Computed values

XeF3⁻ + F dissociation channel of electron attachment to an isolated XeF4 molecule
functional: PBE0-D3(BJ)//ωB97X-D3(BJ)
remark: not checked against measurements
thermodynamic threshold (T = 0 K): -1.85 eV

the gas-phase ion-pair formation e⁻ + ReOF5 → ReOF4⁺ + F⁻ + e⁻
functional: r²SCAN-D4//ωB97X-D3(BJ)
remark: not checked against measurements
thermodynamic threshold (T = 0 K): 10.03 eV

polar dissociation of an isolated BH2(OH2) molecule to BH(OH2)⁺ and H⁻ by electron impact
functional: B2GP-PLYP-D3(BJ)//ωB97X-D3(BJ)
remark: not checked against measurements; the neutral has a lower form
thermodynamic threshold (T = 0 K): 9.76 eV

the gas-phase dissociative ionization e⁻ + CuO2 → CuO⁺ + O + 2 e⁻
functional: r²SCAN-D4//ωB97X-D3(BJ)
remark: not checked against measurements; the double hybrid and the other functionals disagree; a ground state's spin is unsure
thermodynamic threshold (T = 0 K): 12.68 eV